Calculated properties

With DD-r2SCANH, we obtain for RuSr2H6 [Fm-3m] a theoretical minimum direct energy gap of 4.710 eV.
Calculations on YInSc2Ga2N6 [Cm] with GGA-PBEsol yield a lowest zone-centre optic mode frequency (negative when imaginary) of 81.08 cm-1, an ε_∞ (isotropic average) of 8.497 and a static refractive index n(0) averaged over directions of 2.915.
Calculations on In4NP3 [R3m] (biaxially strained by +3% in the (0001) plane) with r²SCAN yield an out-of-plane strain ε_⊥ for the (0001) orientation of -1.733 %.
With GGA-PBEsol, we obtain for Na2TlInI4 [P2/m] a lowest zone-centre optic mode frequency (negative when imaginary) of 23.64 cm-1, an ε_∞ (isotropic average) of 4.875 and a static refractive index n(0) averaged over directions of 2.208.